Computed values

## α-GaN, cadmium incorporated on the gallium sublattice neighboring magnesium incorporated on the gallium sublattice (CdGa–MgGa), charge -1, spin 1/2, about Cs symmetry, nucleus: Mg with 4 N at 2.02 to 2.05 Å, part of the defect, 2.05 Å from the atom with the most spin
r2SCAN on HSE06 geometries results
remark: the isotropic part lacks core polarization
isotropic ²⁵Mg hyperfine coupling a: 3.42 MHz
axial ²⁵Mg hyperfine coupling b (A∥ = a + 2b): -0.46 MHz

## cubic SiC in #216, sulfur replacing carbon at the silicon core of the Lomer edge dislocation, Burgers vector 1/2⟨110⟩, line along ⟨110⟩, glide plane (001), core structure: 5/7 ring, one defect per 12.3 Å of line
r²SCAN results
remark: this method missed its lab check in Si; may be much too strong, as the cell's other dislocations add to the shear; the crystal between the cell's cores is strongly sheared
binding energy to the dislocation (positive if they attract, charge +2): 2.86 eV

## a shorted capacitor of tetragonal (P4mm) KNbO3 (001) between Ag(001) electrodes, 17 cation planes thick, ending in NbO2, fcc Ag strained to fit the film, started as one domain, polarity named as it started, at the interface that the polarization points away from
r2SCAN+rVV10 results
remark: not checked against measurements; the film split into two opposed domains, so its polarization and field are only means
areal density of contacts from the film's O to the electrode's Ag: 12.7 per nm²
shortest length of contacts from the film's O to the electrode's Ag: 2.48 Å
mean length of contacts from the film's O to the electrode's Ag: 2.48 Å
areal density of contacts from the film's Nb to the electrode's Ag: 25.4 per nm²
shortest length of contacts from the film's Nb to the electrode's Ag: 3.37 Å
mean length of contacts from the film's Nb to the electrode's Ag: 3.37 Å

## an extra Sn atom in amorphous La2O3, Fermi level at mid-gap
DD-PBE0 on r2SCAN geometries results
remark: not checked against measurements; a learned potential made the glass; this method may prefer other sites
most stable charge state: 2 e

## surface step TaBr_ads → Ta_ads + Br_ads on Al$_3$Ta(110) (Al-terminated) with 9.3 C per nm² preadsorbed, 1.4 nm² of surface per periodic cell
optB88-vdW//rev-vdW-DF2 results
remark: the same calculation in rev-vdW-DF2 missed its lab check on clean surfaces' barriers; the layer has a lower arrangement that the search missed; the surface itself rearranges; the search may have missed a lower arrangement of the layer; may include a further rebuilding of the surface
energy of the transition state less that on the clean surface, both relative to the gas: -1.89 eV

## bare Ni(111), ordered monolayer of the alkyne C10H18 (R-C≡CH → RCC* + ½ H2, R = octyl), 4.81 molecules per nm², 1 per cell
optB88-vdW on rev-vdW-DF2 geometries results
remark: not checked against measurements; uncertain by about 0.2 μB
change in the ferromagnetic slab's spin moment on coating: -1.4 μB per molecule

## (0001) surface of α-quartz SiO$_2$ with 9.7 geminal silanols per nm², after 9.7 OH/nm² have been substituted by F, one impact of a neutral 50 eV Ar atom, normal incidence, impact parameter 1.19 Å to F (1.3 Å above the top) and 1.39 Å to Si (at the top), slab at 0 K, depths below the host's highest atom, negative above it
r2SCAN molecular dynamics results
remark: one trajectory, not a mean
distance from the projectile to its nearest atom (at 0.8 fs): 3.25 Å
distance from the projectile to its nearest atom (at 5 fs): 2.65 Å
distance from the projectile to its nearest atom (at 9.2 fs): 2.10 Å
distance from the projectile to its nearest atom (at 13.5 fs): 1.68 Å
distance from the projectile to its nearest atom (at 18.2 fs): 1.66 Å
distance from the projectile to its nearest atom (at 23.2 fs): 2.09 Å

## Cr at the (20$\bar{2}$1)[1$\bar{2}$10] symmetric tilt grain boundary of hcp Ru, segregation site: most compressed Ru, boundary area per solute atom = 0.72 nm²
r²SCAN results
remark: this method missed its lab check
segregation energy from a substitutional site in bulk Ru (negative if bound): -0.04 eV